TM gives VScF6 (space group Fm-3m) (remark: doubtful: the cells may be in different spin or electronic states, so their differences needn't come from the stated change) a N(E) within ~0.4 eV of E_F of 0.497 states/eV per atom.
GGA-PBEsol predicts that neutral interstitial Zr (Zr_{i}) in Zr8C4O (space group P-4m2) (periodic cell with 26 atoms) has a N(E) within ~0.4 eV of E_F of 0.569 states/eV per atom.
r²SCAN+rVV10+SOC gives Pb incorporated on the Pd sublattice (Pb_{Pd}) in delta-Al3Pd2 (space group P-3m1) (with 5.56% lead) a N(E) within ~0.4 eV of E_F of 0.202 states/eV per atom.
r²SCAN gives Ga2Pt3Sr (space group P6/mmm) a N(E) within ~0.4 eV of E_F of 0.277 states/eV per atom.
AM05 gives Cu6Ca3As3Sb2P (space group P31m) a N(E) within ~0.4 eV of E_F of 0.575 states/eV per atom.
GGA-PBEsol gives Ga incorporated on the Co sublattice (Ga_{Co}) (site 4 of 4) in CuCo7 (space group R-3m) (with 3.57% gallium) a N(E) within ~0.4 eV of E_F of 1.072 states/eV per atom, a spin polarization near the Fermi level of -58.32 %, a net spin magnetization integrated over the cell of 41.67 Bohr magnetons and a largest atomic spin magnetic moment of 1.649 Bohr magnetons.
N12 predicts that Sr incorporated on the Ba sublattice (Sr_{Ba}) (site 2 of 4) in Al13Ba7 (space group P-3m1) (sublattice concentration 1/14) has a N(E) within ~0.4 eV of E_F of 0.480 states/eV per atom.
vdW-DF3-opt1 gives AuCo2Te4 (space group I41/amd) a N(E) within ~0.4 eV of E_F of 0.436 states/eV per atom.
optB88-vdW gives Zr6Hf2AsP7 (space group P4/mmm) (dopants far apart) a N(E) within ~0.4 eV of E_F of 0.448 states/eV per atom.
HISS gives a neutral Ca antisite on the Pd site (Ca_{Pd}) in Pd2Ca3As4 (space group C2/m) (periodic cell with 36 atoms) a N(E) within ~0.4 eV of E_F of 0.186 states/eV per atom.
HSE03 gives Cl incorporated on the Se sublattice (Cl_{Se}) (site 5 of 5) in TiHf3Se5Te3 (space group P3m1) (with 5% chlorine) a N(E) within ~0.4 eV of E_F of 0.279 states/eV per atom.
GGA-PBEsol predicts that Li incorporated on the Zn sublattice (Li_{Zn}) in SnZnRh4Sc2 (space group R-3m) (sublattice concentration 1/4) has a N(E) within ~0.4 eV of E_F of 0.238 states/eV per atom.